Within derived from displacements and Berry phases for the dielectric response (r²SCAN), SrLaMgRuO6 (Pc) is found to have a lowest polar phonon frequency of 114 cm-1. CdMn2SnO6 (R3) was studied in derived from displacements and Berry phases for the dielectric response (r²SCAN), where its lowest polar phonon frequency equals 120 cm-1. K4MnO4 (P-1) was studied in derived from displacements and Berry phases for the dielectric response (r²SCAN), where its lowest polar phonon frequency equals 82 cm-1. Within derived from displacements and Berry phases for the dielectric response (r²SCAN+U), Li4CoMn3P4O16 (Pm) is found to have a lowest polar phonon frequency of 121 cm-1.